{"compound": "the gas-phase reaction B(OiPr)3 + H2O → B(OH)(OiPr)2 + iPrOH", "method": "r²SCAN-D4//PBE0-D3(BJ)", "remark": "not checked against measurements", "heat of reaction at 298 K (ΔH, negative if exothermic) [kJ mol⁻¹]": 6.1}
{"compound": "bare W(110) surface", "system": "Mo(C6H6)2 adsorbed on a full inhibitor layer of bis(dimethylamino)dimethylsilane (bound by SiMe2(NMe2)2 → SiC4H12N* + C2H6N*; 1.3 per nm²), slab cell with a surface area of 1.48 nm²", "method": "transition-state theory on r²SCAN+rVV10", "remark": "not checked against measurements; a structure isn't fully relaxed; with estimated vibrations", "Arrhenius activation energy of molecular desorption at 250 °C [eV]": 0.52, "log10 of the frequency factor for molecular desorption in s⁻¹ at 250 °C": 16.4, "base-10 logarithm of the rate constant for desorption of the intact molecule in s⁻¹ at 150 °C": 10.2, "base-10 logarithm of the rate constant for desorption of the intact molecule in s⁻¹ at 250 °C": 11.4, "base-10 logarithm of the rate constant for desorption of the intact molecule in s⁻¹ at 350 °C": 12.2}
{"compound": "hexagonal Si₂V", "space_group": "P6₂22", "system": "exactly stoichiometric", "method": "PBEsol + transition-state theory with r²SCAN vibrations", "remark": "the same calculation in r2SCAN missed its lab check on diffusion in compounds; leaves out a mechanism that could be faster; a lower path may exist", "local Arrhenius slope −kB ∂ln D/∂(1/T) at 300 °C for net-transport, non-tracer D of V within the basal plane [eV]": 6.93, "log10 of the mass-transport (not tracer) diffusion coefficient of V in cm²/s at 100 °C in the basal plane": -92.0, "log10 of the mass-transport (not tracer) diffusion coefficient of V in cm²/s at 300 °C in the basal plane": -59.3, "log10 of the mass-transport (not tracer) diffusion coefficient of V in cm²/s at 400 °C in the basal plane": -50.3}
{"compound": "Mo-for-Rh substitution at the Σ5 (310)[001] symmetric tilt grain boundary in RhAl of CsCl type", "system": "solute at the Rh site with the most free volume, 1 atom per 0.84 nm²", "method": "r2SCAN", "remark": "not checked against measurements", "segregation energy E_seg (zero: solute substituting in bulk RhAl, negative: bound) [eV]": -0.56}
{"compound": "amorphous indium gallium zinc oxide (In:Ga:Zn = 1:1:4 in atomic ratio) with interstitial fluorine", "system": "charge -1, as a fluoride ion, with F bonded to Zn at 2.05 Å, In at 2.14 Å, Zn at 2.18 Å", "method": "r2SCAN", "remark": "a learned potential made the glass", "highest harmonic wavenumber of the defect with the host atoms frozen [cm⁻¹]": 372, "net Bader charge of that fluorine atom [e]": -0.79}
{"compound": "monoclinic ordered Hf₀.₅Zr₀.₅O₂", "space_group": "Pc", "system": "point defect La_Zr, polar orthorhombic phase, Hf and Zr in alternate (001) planes, charge +2, spin 3/2, about C1 symmetry, nucleus: O with 2 Hf at 2.09 to 2.32 Å, 1 Zr at 2.26 Å and 1 O at 2.29 Å, 2.81 Å from the atom with the most spin", "method": "PBEsol on HSE06 geometries", "remark": "a lower, rearranged state exists; the ground state is unsure; the defect's images may have set the spin's place", "isotropic ¹⁷O HFCC [MHz]": -9.11, "¹⁷O anisotropic HFCC A_aniso (A∥ = A_iso + 2A_aniso) [MHz]": -23.5, "quadrupolar coupling constant χ of oxygen-17 [MHz]": -6.86, "atomic spin population (Voronoi partitioning) [electrons]": 0.462}
{"compound": "a-InGaZnO₄ obtained at a quenching rate of 270 K ps⁻¹", "system": "Zn atom (bonded to 4 O; 3.35 Å from the defect) at interstitial H (charge -1; as a hydroxyl; nearest metals Zn at 2.5 Å, Ga at 2.6 Å, Zn at 2.6 Å, Ga at 2.8 Å and In at 2.8 Å)", "method": "r2SCAN", "remark": "not checked against measurements; a learned potential made the glass; it may ionize in a larger cell; metals trap two of the electrons, and in HSE06 such forms are almost never as stable as charge +1; without the cell's charged background, about 0.2 eV higher per unit of positive charge; with the core hole its sign may differ", "Zn 1s BE shift (initial state only) vs. mean Zn BE of the defect-free film [eV]": -0.23, "Zn 1s BE shift (initial state only, same atom, defective minus pristine) [eV]": 0.20}
{"compound": "HfO2/SiO2 on Si(001) (model 2)", "system": "Si atom (bonded to 1 H at 1.49 Å and 3 Si at 2.32 to 2.37 Å; 0.7 Å into the Si from the Si/SiO2 interface at the channel's upper face) in a stack", "method": "HSE06", "remark": "one small model of the interface", "IAO atomic charge of silicon in the electronic ground state [e]": 0.07}
{"compound": "gaseous YCl2(OiPr)", "system": "name: dichloro(isopropoxo)yttrium", "method": "r²SCAN-D4//ωB97X-D3(BJ)", "remark": "not checked against measurements", "vertical ionization potential [eV]": 9.53, "adiabatic IE [eV]": 9.08, "VEA [eV]": 1.05, "EA_ad [eV]": 1.17, "vertical electron detachment energy of the anion [eV]": 1.33}
{"compound": "second intermediate in the aqueous oxidation of the In-N bond of In(OH)2(H2O)-NH2 (a cluster model of InN) by Br2", "system": "3 further explicit waters, etchant at 1 mol/L, multistep oxidation; at this point: with the bond whole and no new group other than water on the metal after the oxidant has split", "method": "ωB97M-V/SMD//B3LYP-D4", "WBI(In–N_leaving)": 0.28, "intrinsic atomic orbital (IAO) charge on the In center [e]": 1.55, "IAO charge q(N) of the leaving atom [e]": -0.69}
{"compound": "cubic MgO", "space_group": "Fm3̄m", "system": "nearest-neighbor V_O–V_O pair, charge +1, spin 1/2, about D2h symmetry, nucleus: O with 6 Mg at 2.09 to 2.13 Å, 2.09 Å from the atom with the most spin, mean of 2 alike", "method": "r²SCAN on HSE06 geometries", "remark": "in a test radical the isotropic part was over 25% off the all-electron value", "isotropic ¹⁷O HFCC [MHz]": -13.2, "¹⁷O anisotropic HFCC A_aniso (A∥ = A_iso + 2A_aniso) [MHz]": -2.62}
{"compound": "gas-phase reaction CuF → Cu + F", "method": "PBE0-D3(BJ)", "ΔH_rxn at 298 K [kJ mol⁻¹]": 387.5, "entropy of reaction at 298 K and 1 bar [J/(mol K)]": 99}
{"compound": "a shorted capacitor of tetragonal (P4mm) BaTiO3 (001) between Pt(001) electrodes", "system": "16 cation planes thick, ending in TiO2 below and BaO above, fcc Pt strained to fit the film, abrupt single-domain model, polarized toward the top interface, at the interface that the polarization points toward", "method": "r²SCAN+rVV10", "remark": "not checked against measurements", "areal density of Ba(film)–Pt(electrode) contacts [per nm²]": 31.8, "shortest distance from a film barium atom to an electrode platinum atom [Å]": 3.18, "average Ba–Pt contact length (Ba in the film, Pt in the electrode) [Å]": 3.99}
{"compound": "amorphous 1:3:2 indium-gallium-zinc oxide", "system": "In atom (bonded to 6 O at 2.08 to 2.25 Å), defect-free, melt-quenched sample 7", "method": "HSE06 on r²SCAN geometries", "remark": "such values missed their lab check, which had only other elements; a learned potential made the glass", "quadrupole coupling constant C_Q of ¹¹⁵In [MHz]": 199}
{"compound": "gas-phase DEA reaction SnS₂ + e⁻ → SnS⁻ + S", "method": "PBE0-D3(BJ)//ωB97X-D3(BJ)", "remark": "not checked against measurements", "0 K thermochemical limit for the reaction [eV]": 1.44}
{"compound": "bare Cu(111) surface", "system": "reaction [C4H9O3P]H* + Hf(NMe2)4 → [C4H9O3P]Hf(NMe2)3* + HNMe2 (Hf(NMe2)4 = tetrakis(dimethylamido)hafnium) at a full inhibitor layer of butylphosphonic acid (bound by BuPO3H2 → PC4H10O3* + ½ H2; 5.4 per nm²), less one molecule per cell,, surface cell area 1.48 nm², p = 10 Pa", "method": "transition-state theory on optB88-vdW//r²SCAN+rVV10", "remark": "not checked against measurements; the reference layer relaxed to a lower form; with estimated vibrations", "Arrhenius activation energy referenced to the adsorbed state at 250 °C [eV]": 1.35, "log10 of the first-order rate constant for reaction of the adsorbed species, in s⁻¹, at 250 °C": -3.1, "log10 of the backward rate constant (s⁻¹) at 250 °C": 12.7, "base-10 logarithm of the reactive sticking coefficient, 250 °C": -16.1}
{"compound": "isolated Be⁰–Mo⁰ atom pair", "system": "lowest-energy electronic solution found, head-on encounter, energy as ECM", "method": "scalar-relativistic r²SCAN", "remark": "not checked against measurements", "distance of closest approach r0 at E = 1 eV [Å]": 1.779, "distance of closest approach r0 at E = 3 eV [Å]": 1.578, "distance of closest approach r0 at E = 10 eV [Å]": 1.278, "distance of closest approach r0 at E = 30 eV [Å]": 1.015, "distance of closest approach r0 at E = 100 eV [Å]": 0.764, "distance of closest approach r0 at E = 300 eV [Å]": 0.544}
{"compound": "orthorhombic NiSi", "space_group": "Pnma", "system": "off-center F_Ni", "method": "PBEsol", "remark": "not checked against measurements", "relative formation energy of F (most stable site = 0) under extreme Ni-rich conditions, at which a native defect forms at no energy cost [eV]": 1.80, "relative formation energy of F (most stable site = 0) under extreme Si-rich conditions, at which a native defect forms at no energy cost [eV]": 0.00, "formation energy above that of the most favorable F site, for chemical potentials at the middle of their allowed range [eV]": 0.00}
{"compound": "splitting of a free BiH₃ molecule into neutral BiH₂ and H fragments", "method": "r²SCAN-D4//ωB97X-D3(BJ)", "remark": "not checked against measurements", "bond dissociation energy at 0 K [eV]": 2.43}
{"compound": "single Ag atom on suspended single-layer 1T-TiS₂ with one V_S in the top face", "method": "HSE06+rVV10 on r²SCAN+rVV10 geometries", "remark": "the same calculation in r2SCAN+rVV10 missed its lab check", "E_bind at the most favourable binding site, free-atom reference, positive when bound [eV]": 1.96, "energy at the top of the pass-through barrier, relative to the atom far from the sheet [eV]": -0.01, "ΔE at the most stable site, relative to an adatom on the defect-free sheet [eV]": -0.09, "ΔETS for passing through the sheet (ref. adatom on pristine sheet) [eV]": 1.87}
{"compound": "gas-phase DEA channel FeF(CO)₃ + e⁻ → FeF(CO)₂⁻ + CO", "method": "B2GP-PLYP-D3(BJ)//ωB97X-D3(BJ)", "remark": "not checked against measurements; a ground state's spin is unsure; spin-contaminated", "0 K thermochemical limit for the reaction [eV]": -0.69}
{"compound": "amorphous HfO2", "system": "reaction Hf-O + CH3OH → Hf-OCH3 + H-O of one molecule with one Hf-O bond, at one 2.17 Å bond picked as typical, with the attacked Hf bonded to 7 O, and the leaving O to 4 Hf at angles of 101°, 106° and 130° to the bond", "method": "r²SCAN+rVV10", "remark": "a learned potential made the glass; the attacked bond doesn't fully break; a higher saddle may lie on the way", "zero-point correction to ETS, with the free gas and the empty glass as reference [eV]": 0.08}
{"compound": "cubic Ge", "space_group": "Fd3̄m", "system": "Ge-site Zn impurity at the 90-degree Shockley partial dislocation, Burgers vector 1/6⟨112⟩, line along ⟨110⟩, glide plane (111), core structure: glide set, with the double-period reconstruction, one defect per 16.1 Å of line", "method": "HSE06 on r²SCAN geometries", "remark": "not checked against measurements; an electronic state is unsure", "ground-state charge of the core-segregated defect with EF at the middle of the band gap [e]": -2, "ground-state charge of the defect in bulk material away from the dislocation, EF at the middle of the band gap [e]": -2, "(0/-2) transition level above the bulk valence band maximum for the defect at the dislocation core [eV]": 0.15}
{"compound": "dissociation of adsorbed SiHCl₃ into SiCl₃* and H* on Si-terminated Mo₅Si₃(110)", "method": "harmonic transition-state theory on optB88-vdW//rev-vdW-DF2", "remark": "the same calculation in rev-vdW-DF2 missed its lab check on barriers; the saddle is mainly another motion than the bond's breaking", "log10 of the forward rate constant in s⁻¹ at 200 °C": 11.2, "log10 of the forward rate constant in s⁻¹ at 300 °C": 11.4, "log10 of the forward rate constant in s⁻¹ at 400 °C": 11.5, "log10 of the reverse rate constant in s⁻¹ at 300 °C, per site at unit coverages": 1.8, "base-10 logarithm of the reactive sticking coefficient at 300 °C": -0.7}
{"compound": "amorphous indium gallium zinc oxide (In:Ga:Zn = 1:1:2 in atomic ratio) with interstitial hydrogen", "system": "simulation cell of 162 atoms, sample ID 8", "method": "HSE06 + transition-state theory with r²SCAN prefactors", "remark": "a learned potential made the glass; the activation energy is too high, to judge by measurements", "Ea from an Arrhenius fit of the defect diffusivity over 100–400 °C, charge state +1 [eV]": 1.05, "log10 of the diffusion pre-exponential factor D0 in cm²/s, charge state +1, 100 to 400 °C": -2.1}
{"compound": "N on the O sublattice at the 180° domain boundary on (100) in polar orthorhombic HfO₂ (Pca2_1, No. 29)", "system": "tetragonal order retained and polar layers in registry across the DW, defect charge -1, site (0.25, 0.75, 0.25) of the nonpolar reference cell, O site coordination 3, 1 defect/51 Å² of DW", "method": "LDA on r²SCAN+rVV10 geometries", "remark": "not checked against measurements; uncorrected for its images' field, which can attract the wall", "magnitude of the defect energy difference between the two domains [eV]": 0.004}
{"compound": "orthorhombic Si₂Ti", "space_group": "Fddd", "system": "off-center H_Si, lattice parameters ordered a < b < c", "method": "LAK + defect scattering theory", "remark": "not checked against measurements", "orientationally averaged specific residual resistivity (dilute limit) [μΩ cm per at.%]": 27.0}
{"compound": "diamond (C)", "system": "point defect Fe_C, Δμi = 0 for all elements, relative to the elemental phases", "method": "HSE06", "remark": "a hybrid suits this metal reservoir poorly; not checked against measurements", "defect formation energy E^f for a mid-gap Fermi level [eV]": 6.73, "ground-state defect charge for EF − EV = Eg/2 [e]": 0.00, "defect formation energy of the +1 charge state for EF at the valence band edge [eV]": 6.33, "defect formation energy of the 0 charge state for EF at the valence band edge [eV]": 6.73, "defect formation energy of the -1 charge state for EF at the valence band edge [eV]": 10.72}
{"compound": "hexagonal Co", "space_group": "P6₃/mmc", "system": "freestanding 0.79 nm (0001) film, 4 monolayers, 300 K, transport along [112̄0]", "method": "RPBE on rescaled PBEsol geometries", "remark": "not checked against measurements; a lower magnetic state may have been missed", "ballistic conductance per unit width [G₀/nm]": 11.6, "area-normalized ballistic conductance [×10¹⁵ S/m²]": 1.11, "specific ballistic conductance (G/A) divided by its bulk value": 1.04, "electrical conductivity normalized to the bulk value for the same constant relaxation time": 1.27, "relative contribution of the majority spin channel to the total ballistic conductance [%]": 48}
{"compound": "reaction [Fe(H₂O)₆]²⁺ + H₃SiO₄⁻ ⇌ [Fe(H₃SiO₄)(H₂O)₅]⁺ + H₂O in aqueous solution", "system": "ligand, in any protonation state: silicate", "method": "PBE0-D3(BJ)/SMD//B3LYP-D4 with no outer waters", "remark": "the same calculation in ωB97M-V/SMD missed its lab check; the method's mean absolute error on like measurements is 8.8 log units", "log stability constant (log₁₀ K) at 25 °C": 11.2}
{"compound": "α-quartz SiO2", "space_group": "P3221", "system": "Mg on Si's site next to a vacancy of O, charge +1, spin 1/2, about C1 symmetry, nucleus: Mg with 3 O at 1.80 to 1.96 Å, part of the defect, 1.96 Å from the atom with the most spin", "method": "HSE06", "remark": "HSE06, which gave the structure, may spread the hole too far", "e²qQ/h for ²⁵Mg [MHz]": -35.4, "EFG asymmetry parameter η": 0.76, "atomic spin population (Voronoi partitioning) [electrons]": -0.007, "atomic s spin population ρs (PAW sphere) [electrons]": -0.002, "PAW-sphere p spin population of the atom [electrons]": -0.002, "atomic d spin population ρd (PAW sphere) [electrons]": -0.001}
{"compound": "wurtzite GaN", "space_group": "P63mc", "system": "interstitial N, charge +3, atom: Ga with 3 N at 1.87 to 1.88 Å, 2.5 Å from the defect", "method": "r²SCAN ΔSCF", "remark": "such values missed their lab check, which had only other elements", "ΔEB(Ga 2p) relative to the perfect crystal [eV]": 2.04, "Ga 2p BE shift due to initial-state effects, relative to the perfect lattice [eV]": 2.13, "final-state term of the Ga 2p CLS (referenced to the defect-free bulk) [eV]": -0.09}